A C atom (in C4H12N2Sn; bonded to 3 H and N; C-N 1.46 Å; one of 3 alike) of the adsorbed product of the step O-Sn(NMe2)3* + H → O-Sn(NMe2)2* + HNMe2 (earlier: Sn(NMe2)4 binds at O-H and loses NMe2 as HNMe2) on α-cristobalite SiO2(101) with 4.9 single silanols per nm² (coverage 0.61 per nm²) was studied in PBEsol ΔSCF on r2SCAN+rVV10 geometries (remark: not checked against measurements; the product may have lower forms), where its core-level C 1s binding-energy shift (relative to C bonded to 3 H and N in gaseous Sn(NMe2)4) equals 0.40 eV. Within RPBE ΔSCF on r2SCAN+rVV10 geometries, a C atom (in C4H10Ga; bonded to 2 H, C and Ga, and to W of the surface) of reacted GaEt3 (split into C4H10Ga (on W) and C2H5 (on W)) on clean W(110) (at a coverage of 0.88/nm²) (remark: not checked against measurements; other products may be lower) is found to have a core-level C 1s binding-energy shift (relative to C bonded to 2 H, C and Ga in gaseous GaEt3, after adding the adsorbate-free surface's work function) of -1.08 eV. Within PBEsol ΔSCF on r2SCAN+rVV10 geometries, a C atom (bonded to N and 2 C) of intact adsorbed aniline on clean Co(0001) (at a coverage of 1.19/nm²) (remark: not checked against measurements) is found to have a core-level C 1s binding-energy shift (relative to C bonded to N and 2 C in gaseous aniline, after adding the adsorbate-free surface's work function) of -0.39 eV. A C atom (bonded to 3 H and Pt; one of 3 alike) of intact adsorbed Pt(MeCp)Me3 on bare, unpassivated (0001) surface of the α polymorph of Al2O3 (at a coverage of 0.73/nm²) was studied in r2SCAN ΔSCF on r2SCAN+rVV10 geometries (remark: not checked against measurements), where its core-level C 1s binding-energy shift (relative to C bonded to 3 H and Pt in gaseous Pt(MeCp)Me3) equals 0.15 eV, its initial-state part of the C 1s shift (relative to C bonded to 3 H and Pt in gaseous Pt(MeCp)Me3) equals 0.83 eV and its final-state (screening) part of the C 1s shift (relative to C bonded to 3 H and Pt in gaseous Pt(MeCp)Me3) equals -0.68 eV. A C atom (bonded to 3 H and C) of intact adsorbed EtCOOH on OH-terminated amorphous HfO2 (6.7 OH nm⁻²) (at a coverage of 0.84/nm²) was studied in HSE06 ΔSCF on r2SCAN+rVV10 geometries (remark: not checked against measurements; one small patch, and a learned potential made the glass), where its core-level C 1s binding-energy shift (relative to C bonded to 3 H and C in gaseous EtCOOH) equals -0.73 eV. Within r2SCAN ΔSCF, Al on C's site in C (Fd-3m) (charge -1, atom: C with 3 C at 1.50 Å and 1 Al at 1.77 Å, 1.8 Å from the defect) (remark: such values missed their lab check) is found to have a core-level C 1s binding-energy shift (relative to the perfect crystal) of -3.08 eV, an initial-state part of the C 1s shift (relative to the perfect crystal) of -3.22 eV and a final-state (screening) part of the C 1s shift (relative to the perfect crystal) of 0.14 eV. A C atom (bonded to 3 H and C; 2.4 Å above the adsorbate-free surface's top heavy atom) of intact adsorbed Si(OEt)4 on Ru(0001) with one hcp-bound O atom per four top-layer Ru atoms (2×2 periodicity) (at a coverage of 0.99/nm²) was studied in r2SCAN ΔSCF on r2SCAN+rVV10 geometries (remark: not checked against measurements; the hole is probably overscreened in this small cell), where its core-level C 1s binding-energy shift (relative to C bonded to 3 H and C in gaseous Si(OEt)4, after adding the adsorbate-free surface's work function) equals -0.37 eV and its final-state (screening) part of the C 1s shift (relative to C bonded to 3 H and C in gaseous Si(OEt)4, after adding the adsorbate-free surface's work function) equals -1.67 eV. Within r2SCAN ΔSCF on HSE06 geometries, a C atom (bonded to 4 Si at 1.86 to 1.90 Å; 0.7 Å into the 4H-SiC from the interface at the C face (000-1) of 4H-SiC) in a stack of SiO2 on the polar faces of 4H-SiC (model 3) (remark: atoms' shifts narrowly missed their lab check; one small model of the interface) is found to have a core-level C 1s binding-energy shift (relative to the mean line inside the 4H-SiC) of 0.30 eV. Within PBEsol ΔSCF on r2SCAN+rVV10 geometries, a C atom (bonded to 3 H and C) of intact adsorbed acetylacetone (enol) on clean Mo(110) (at a coverage of 0.89/nm²) (remark: not checked against measurements) is found to have a core-level C 1s binding-energy shift (relative to C bonded to 3 H and C in gaseous Hacac, 1.50 Å from its heavy neighbour, after adding the adsorbate-free surface's work function) of -1.15 eV. Within RPBE ΔSCF on r2SCAN+rVV10 geometries, a C atom (bonded to 3 H and Si; one of 2 alike) of intact adsorbed SiMe2(NMe2)2 on clean Ir(111) (at a coverage of 0.98/nm²) (remark: not checked against measurements; the hole is probably overscreened in this small cell) is found to have a core-level C 1s binding-energy shift (relative to C bonded to 3 H and Si in gaseous SiMe2(NMe2)2, after adding the adsorbate-free surface's work function) of 0.18 eV. A C atom (bonded to N and 2 C; 3.3 Å above the adsorbate-free surface's top heavy atom) of intact adsorbed benzotriazole on bare TiN(100) (coverage 0.86 per nm²) was studied in PBEsol ΔSCF on r2SCAN+rVV10 geometries (remark: not checked against measurements), where its core-level C 1s binding-energy shift (relative to C bonded to N and 2 C in gaseous benzotriazole, 1.38, 1.40 and 1.41 Å from its heavy neighbours, after adding the adsorbate-free surface's work function) equals -2.29 eV. A C atom (bonded to 3 H and C) of intact adsorbed HNEtMe on clean Si(100)-p(2×2) with buckled dimers (at a coverage of 0.85/nm²) was studied in PBEsol ΔSCF on r2SCAN+rVV10 geometries (remark: not checked against measurements), where its core-level C 1s binding-energy shift (relative to C bonded to 3 H and C in gaseous HNEtMe) equals -0.08 eV.